DFT results

ωB97X-D3(BJ) run on complex of RhH(PF₃)₂ with SiCl(CH₃)₃ formed when RhCl(PF₃)₂ and SiH(CH₃)₃ exchange ligands in the gas phase, spin-zero state finished: distance between the Rh and Cl atoms whose bond is broken in the reaction = 2.45 Å, bond order (Mayer) of the Rh–Cl bond broken on going from reactants to products = 0.39, distance between the Si and H atoms whose bond is broken in the reaction = 3.17 Å, bond order (Mayer) of the Si–H bond broken on going from reactants to products = 0.00, Rh–H separation for the bond created by the reaction = 1.63 Å, Mayer bond order for the rhodium–hydrogen bond established in the course of the reaction = 0.73